Compound  Space group  Case  Functional  Solution energy of H on the N site [eV]  N-site substitutional solution enthalpy of H at solute saturation [eV]  Volume change per H atom substituting for N [Å3]
hafnium zirconium nitride Hf4Zr3N8  C2/m, no. 12  dilute H impurity  DFT (r2SCAN)  1.95  2.01  0.4